Relaxed structures from a DFT study of MoO(OH)Cl2 adsorbed on Mo/Si-terminated tetragonal MoSi2(110)

They can include metastable forms and reference structures, such as a clean host or a free molecule. Learned potentials proposed many of the starting structures, and made any amorphous part.

A slab (Cl2HMo29O2Si56), relaxed in rev-vdW-DF2 with the first 42 atoms held:
90
Lattice="12.0174 0 0 -6.0044 10.4182 0 0 0 22.5" pbc="T T F"
Si 10.746 0.245 6
Mo 8.155 0.744 6
Si 5.564 1.243 6
Si 3.021 1.733 6
Mo 0.43 2.232 6
Si 9.857 2.732 6
Si 7.314 3.222 6
Mo 4.723 3.721 6
Si 2.132 4.22 6
Si -0.411 4.71 6
Mo -3.002 5.209 6
Si 6.424 5.708 6
Si 3.881 6.198 6
Mo 1.29 6.697 6
Si -1.301 7.197 6
Si -3.844 7.686 6
Mo 5.583 8.186 6
Si 2.992 8.685 6
Si 0.449 9.175 6
Mo -2.142 9.674 6
Si -4.733 10.173 6
Mo 0 0 8.274
Si 9.426 0.499 8.274
Si 6.884 0.989 8.274
Mo 4.293 1.488 8.274
Si 1.702 1.988 8.274
Si -0.841 2.477 8.274
Mo 8.585 2.977 8.274
Si 5.994 3.476 8.274
Si 3.451 3.966 8.274
Mo 0.86 4.465 8.274
Si -1.731 4.964 8.274
Si 7.744 5.454 8.274
Mo 5.153 5.953 8.274
Si 2.562 6.452 8.274
Si 0.019 6.942 8.274
Mo -2.572 7.441 8.274
Si 6.854 7.941 8.274
Si 4.312 8.431 8.274
Mo 1.721 8.93 8.274
Si -0.871 9.429 8.274
Si -3.413 9.919 8.274
Mo 8.149 0.74 10.514
Mo 0.43 2.217 10.522
Mo 4.727 3.732 10.523
Mo -3 5.21 10.515
Mo 1.287 6.706 10.523
Si -3.825 7.684 10.539
Mo 5.59 8.184 10.547
Si 2.969 8.69 10.544
Mo -2.144 9.675 10.518
Si 10.751 0.247 10.576
Si 5.566 1.247 10.57
Si 3.018 1.733 10.569
Si 9.862 2.732 10.563
Si 7.311 3.223 10.568
Si 2.133 4.216 10.562
Si -0.411 4.707 10.565
Si 6.431 5.702 10.588
Si 3.881 6.194 10.585
Si -1.288 7.193 10.573
Si 0.429 9.182 10.579
Si -4.724 10.174 10.585
Mo 4.298 1.512 12.714
Mo 8.593 2.974 12.71
Mo 0.861 4.442 12.708
Mo -2.563 7.443 12.707
Si 4.234 8.424 12.72
Mo 1.74 8.931 12.746
Si 9.376 0.537 12.781
Si 6.908 0.99 12.843
Si 1.668 1.993 12.834
Si -0.813 2.483 12.813
Si 5.978 3.469 12.827
Si 3.476 3.936 12.804
Si -1.743 4.968 12.828
Si 7.802 5.431 12.835
Mo 5.152 5.993 12.83
Si 2.49 6.436 12.819
Si 6.945 7.921 12.764
Si -0.893 9.446 12.849
Si -3.345 9.925 12.85
Mo 5.973 10.373 12.835
Si 0.053 6.931 12.861
Mo 5.72 8.261 14.876
O 5.802 10.319 14.98
Cl 4.993 5.979 15.313
Cl 3.107 8.802 15.258
H 11 0.282 15.376
O 7.338 7.988 15.417

A slab (Cl2HMo29O2Si56), relaxed in rev-vdW-DF2 with the first 42 atoms held:
90
Lattice="12.0174 0 0 -6.0044 10.4182 0 0 0 22.5" pbc="T T F"
Si 10.746 0.245 6
Mo 8.155 0.744 6
Si 5.564 1.243 6
Si 3.021 1.733 6
Mo 0.43 2.232 6
Si 9.857 2.732 6
Si 7.314 3.222 6
Mo 4.723 3.721 6
Si 2.132 4.22 6
Si -0.411 4.71 6
Mo -3.002 5.209 6
Si 6.424 5.708 6
Si 3.881 6.198 6
Mo 1.29 6.697 6
Si -1.301 7.197 6
Si -3.844 7.686 6
Mo 5.583 8.186 6
Si 2.992 8.685 6
Si 0.449 9.175 6
Mo -2.142 9.674 6
Si -4.733 10.173 6
Mo 0 0 8.274
Si 9.426 0.499 8.274
Si 6.884 0.989 8.274
Mo 4.293 1.488 8.274
Si 1.702 1.988 8.274
Si -0.841 2.477 8.274
Mo 8.585 2.977 8.274
Si 5.994 3.476 8.274
Si 3.451 3.966 8.274
Mo 0.86 4.465 8.274
Si -1.731 4.964 8.274
Si 7.744 5.454 8.274
Mo 5.153 5.953 8.274
Si 2.562 6.452 8.274
Si 0.019 6.942 8.274
Mo -2.572 7.441 8.274
Si 6.854 7.941 8.274
Si 4.312 8.431 8.274
Mo 1.721 8.93 8.274
Si -0.871 9.429 8.274
Si -3.413 9.919 8.274
Mo 8.159 0.741 10.519
Mo 0.43 2.228 10.509
Mo 4.713 3.733 10.509
Mo 9.001 5.22 10.52
Mo 1.31 6.701 10.544
Si -1.339 7.213 10.502
Mo 5.591 8.192 10.511
Si 10.74 0.249 10.567
Si 5.558 1.252 10.557
Si 3.022 1.738 10.563
Si 9.848 2.724 10.557
Si 7.3 3.228 10.55
Si 2.142 4.213 10.582
Si -0.42 4.665 10.557
Si 6.416 5.709 10.564
Si 3.883 6.212 10.556
Si -3.852 7.688 10.602
Si 2.999 8.691 10.577
Mo -2.136 9.659 10.559
Si -4.721 10.172 10.559
Si 0.454 9.182 10.652
Si -0.141 6.728 12.523
Mo 0.019 0.006 12.695
Mo 4.297 1.516 12.72
Mo 8.55 2.971 12.696
Mo 5.125 5.987 12.708
Si 9.413 0.54 12.847
Si 6.878 1.04 12.768
Si 1.688 1.982 12.807
Si -0.852 2.43 12.809
Si 5.959 3.509 12.811
Mo 0.818 4.398 12.756
Si -1.816 4.861 12.824
Si 7.724 5.445 12.821
Mo -2.55 7.366 12.832
Si 6.83 7.943 12.832
Si 4.36 8.465 12.786
Si -3.424 9.944 12.849
Si 3.461 3.951 12.853
Si 2.59 6.328 12.946
Mo 1.737 9.004 12.871
Si -0.924 9.528 12.979
O 2.012 7.355 14.191
Mo -0.015 7.785 14.587
O 1.157 9.435 14.971
Cl 0.143 5.277 15.201
H 0.723 10.287 15.177
Cl -2.355 7.677 15.353

A slab (Cl2HMo29O2Si56), relaxed in rev-vdW-DF2 with the first 42 atoms held:
90
Lattice="12.0174 0 0 -6.0044 10.4182 0 0 0 22.5" pbc="T T F"
Si 10.746 0.245 6
Mo 8.155 0.744 6
Si 5.564 1.243 6
Si 3.021 1.733 6
Mo 0.43 2.232 6
Si 9.857 2.732 6
Si 7.314 3.222 6
Mo 4.723 3.721 6
Si 2.132 4.22 6
Si -0.411 4.71 6
Mo -3.002 5.209 6
Si 6.424 5.708 6
Si 3.881 6.198 6
Mo 1.29 6.697 6
Si -1.301 7.197 6
Si -3.844 7.686 6
Mo 5.583 8.186 6
Si 2.992 8.685 6
Si 0.449 9.175 6
Mo -2.142 9.674 6
Si -4.733 10.173 6
Mo 0 0 8.274
Si 9.426 0.499 8.274
Si 6.884 0.989 8.274
Mo 4.293 1.488 8.274
Si 1.702 1.988 8.274
Si -0.841 2.477 8.274
Mo 8.585 2.977 8.274
Si 5.994 3.476 8.274
Si 3.451 3.966 8.274
Mo 0.86 4.465 8.274
Si -1.731 4.964 8.274
Si 7.744 5.454 8.274
Mo 5.153 5.953 8.274
Si 2.562 6.452 8.274
Si 0.019 6.942 8.274
Mo -2.572 7.441 8.274
Si 6.854 7.941 8.274
Si 4.312 8.431 8.274
Mo 1.721 8.93 8.274
Si -0.871 9.429 8.274
Si -3.413 9.919 8.274
Si 10.772 0.242 10.528
Mo 8.155 0.746 10.538
Si 5.538 1.249 10.527
Mo 0.43 2.227 10.525
Mo 4.72 3.715 10.521
Mo 9.012 5.196 10.524
Mo 1.294 6.709 10.527
Mo 5.585 8.191 10.519
Mo -2.143 9.68 10.523
Si 3.004 1.739 10.585
Si 9.862 2.743 10.575
Si 7.315 3.235 10.576
Si 2.133 4.221 10.569
Si -0.413 4.714 10.568
Si 6.429 5.713 10.568
Si 3.878 6.194 10.567
Si -1.3 7.194 10.567
Si -3.845 7.686 10.569
Si 2.992 8.671 10.572
Si 0.447 9.16 10.582
Si -4.716 10.168 10.582
Mo 11.982 0.003 12.73
Si 9.483 0.452 12.697
Si 6.814 0.973 12.693
Mo 4.328 1.484 12.733
Mo 0.861 4.474 12.71
Mo 5.153 5.953 12.709
Mo -2.578 7.432 12.711
Si -0.776 2.505 12.813
Si 5.949 3.521 12.803
Si -1.769 4.986 12.838
Si 7.774 5.453 12.84
Si 2.537 6.431 12.833
Si 0.052 6.918 12.834
Si 6.832 7.949 12.844
Si 4.346 8.389 12.803
Mo 1.719 8.962 12.842
Si -0.934 9.396 12.808
Si 1.677 1.991 12.876
Mo 8.574 2.933 12.87
Si 3.468 3.953 12.85
Si -3.391 9.921 12.864
Mo 8.191 0.822 14.788
O 8.462 2.628 14.911
O 1.725 9.204 15.011
Cl 10.511 0.257 15.275
Cl 5.792 1.158 15.293
H 0.986 8.877 15.553

A slab (Cl2HMo29O2Si56), relaxed in rev-vdW-DF2 with the first 42 atoms held:
90
Lattice="12.0174 0 0 -6.0044 10.4182 0 0 0 22.5" pbc="T T F"
Si 10.746 0.245 6
Mo 8.155 0.744 6
Si 5.564 1.243 6
Si 3.021 1.733 6
Mo 0.43 2.232 6
Si 9.857 2.732 6
Si 7.314 3.222 6
Mo 4.723 3.721 6
Si 2.132 4.22 6
Si -0.411 4.71 6
Mo -3.002 5.209 6
Si 6.424 5.708 6
Si 3.881 6.198 6
Mo 1.29 6.697 6
Si -1.301 7.197 6
Si -3.844 7.686 6
Mo 5.583 8.186 6
Si 2.992 8.685 6
Si 0.449 9.175 6
Mo -2.142 9.674 6
Si -4.733 10.173 6
Mo 0 0 8.274
Si 9.426 0.499 8.274
Si 6.884 0.989 8.274
Mo 4.293 1.488 8.274
Si 1.702 1.988 8.274
Si -0.841 2.477 8.274
Mo 8.585 2.977 8.274
Si 5.994 3.476 8.274
Si 3.451 3.966 8.274
Mo 0.86 4.465 8.274
Si -1.731 4.964 8.274
Si 7.744 5.454 8.274
Mo 5.153 5.953 8.274
Si 2.562 6.452 8.274
Si 0.019 6.942 8.274
Mo -2.572 7.441 8.274
Si 6.854 7.941 8.274
Si 4.312 8.431 8.274
Mo 1.721 8.93 8.274
Si -0.871 9.429 8.274
Si -3.413 9.919 8.274
Mo 8.167 0.758 10.524
Mo 0.432 2.234 10.533
Si 7.368 3.244 10.504
Mo -2.99 5.192 10.536
Mo 1.292 6.696 10.501
Mo 5.584 8.188 10.518
Mo -2.143 9.678 10.512
Si 10.747 0.248 10.566
Si 5.555 1.205 10.555
Si 3.008 1.735 10.58
Si 9.865 2.735 10.604
Mo 4.703 3.735 10.551
Si 2.129 4.229 10.563
Si -0.41 4.71 10.572
Si 6.442 5.719 10.616
Si 3.885 6.21 10.553
Si -1.292 7.196 10.554
Si -3.838 7.679 10.555
Si 3.003 8.689 10.559
Si 0.447 9.161 10.557
Si -4.733 10.176 10.56
Si 6.079 3.195 12.512
Mo 0.882 4.481 12.719
Mo -2.557 7.457 12.686
Mo 1.735 8.915 12.692
Mo 6.005 10.414 12.714
Si 9.424 0.509 12.831
Si 6.931 0.848 12.819
Mo 4.303 1.429 12.763
Si 1.688 1.97 12.849
Si -0.807 2.474 12.847
Si -1.759 4.99 12.838
Mo 5.17 5.979 12.791
Si 2.536 6.473 12.762
Si 0.036 6.945 12.818
Si 6.845 7.973 12.782
Si 4.32 8.422 12.832
Si -0.88 9.399 12.816
Si -3.411 9.901 12.803
Mo 8.53 2.976 12.861
Si 3.374 3.921 12.968
Si 7.771 5.658 13.192
O 4.343 4.665 14.234
Mo 6.293 4.124 14.624
O 7.567 5.805 15.04
Cl 5.082 2.009 15.204
Cl 8.392 3.008 15.402
H 8.349 5.459 15.527

A slab (Cl2HMo29O2Si56), relaxed in rev-vdW-DF2 with the first 42 atoms held:
90
Lattice="12.0174 0 0 -6.0044 10.4182 0 0 0 22.5" pbc="T T F"
Si 10.746 0.245 6
Mo 8.155 0.744 6
Si 5.564 1.243 6
Si 3.021 1.733 6
Mo 0.43 2.232 6
Si 9.857 2.732 6
Si 7.314 3.222 6
Mo 4.723 3.721 6
Si 2.132 4.22 6
Si -0.411 4.71 6
Mo -3.002 5.209 6
Si 6.424 5.708 6
Si 3.881 6.198 6
Mo 1.29 6.697 6
Si -1.301 7.197 6
Si -3.844 7.686 6
Mo 5.583 8.186 6
Si 2.992 8.685 6
Si 0.449 9.175 6
Mo -2.142 9.674 6
Si -4.733 10.173 6
Mo 0 0 8.274
Si 9.426 0.499 8.274
Si 6.884 0.989 8.274
Mo 4.293 1.488 8.274
Si 1.702 1.988 8.274
Si -0.841 2.477 8.274
Mo 8.585 2.977 8.274
Si 5.994 3.476 8.274
Si 3.451 3.966 8.274
Mo 0.86 4.465 8.274
Si -1.731 4.964 8.274
Si 7.744 5.454 8.274
Mo 5.153 5.953 8.274
Si 2.562 6.452 8.274
Si 0.019 6.942 8.274
Mo -2.572 7.441 8.274
Si 6.854 7.941 8.274
Si 4.312 8.431 8.274
Mo 1.721 8.93 8.274
Si -0.871 9.429 8.274
Si -3.413 9.919 8.274
Mo 8.153 0.735 10.522
Mo 0.434 2.248 10.525
Mo 4.73 3.726 10.516
Mo -3.002 5.207 10.516
Si 3.907 6.192 10.528
Mo 1.286 6.695 10.548
Mo 5.585 8.181 10.518
Mo -2.143 9.674 10.515
Si 10.744 0.249 10.563
Si 5.568 1.243 10.56
Si 3.016 1.732 10.568
Si 9.862 2.731 10.565
Si 7.314 3.219 10.569
Si 2.127 4.215 10.573
Si -0.412 4.716 10.586
Si 6.446 5.703 10.576
Si -1.309 7.196 10.562
Si -3.857 7.69 10.564
Si 2.992 8.695 10.58
Si 0.45 9.171 10.589
Si -4.732 10.175 10.563
Mo 0.003 0.019 12.706
Mo 4.295 1.49 12.706
Mo 8.588 2.96 12.708
Mo 5.125 5.954 12.73
Si 2.641 6.492 12.681
Mo -2.601 7.444 12.699
Si 9.407 0.528 12.82
Si 6.906 1.008 12.816
Si 1.669 1.994 12.837
Si -0.802 2.469 12.838
Si 5.985 3.482 12.848
Si 3.511 3.917 12.785
Si -1.79 4.949 12.804
Si 4.372 8.465 12.809
Mo 1.716 8.905 12.823
Si -0.916 9.463 12.795
Si -3.402 9.919 12.827
Mo 0.874 4.509 12.859
Si 7.762 5.44 12.857
Si 6.82 7.951 12.851
Si -0.114 7.025 12.969
Mo 1.492 6.49 14.825
O 1.041 4.733 14.906
O -0.568 6.992 14.889
Cl 3.882 6.182 15.257
H -0.662 7.885 15.279
Cl 1.739 8.913 15.387
